Simulation summary

PdSn₂ (Pnnm)
functional: DFT-LDA
remark: without LO-TO splitting
highest-frequency Γ mode without LO–TO splitting: 202 cm-1

Pd₆AgAu₃Sn₂ (Cm)
functional: AM05
remark: doubtful: it includes the strain energy of another functional's geometry
formation enthalpy: -0.34 eV per atom

YAgS₂ (Pmm2)
functional: SevenNet-l3i5 (machine-learned potential)
formation enthalpy: -1.23 eV per atom

Ta₃WMo₂ (P4/mmm)
functional: HSE12s
wavenumber of the lowest-lying optical phonon at the Brillouin zone centre (negative if imaginary): 52.66 cm-1

ZrPt₂S₂Te₄ (P3m1), (0001) biaxial strain, ε = +2.25%
functional: DFT-LDA
volume: 22.9 Å3/atom

Zr3RhZn3Ge2 (P-62m)
functional: PET-MAD-S 1.6 (machine-learned potential)
formation enthalpy: -0.71 eV per atom

Pd₄Cu₃ (R3)
functional: GGA-PBEsol
formation enthalpy: -0.07 eV per atom

PbTiO3 (P21/m)
functional: r²SCAN
static k value: 25.7
experiment: PbTiO3 (perovskite, P4mm): static permittivity 200 (approximate value)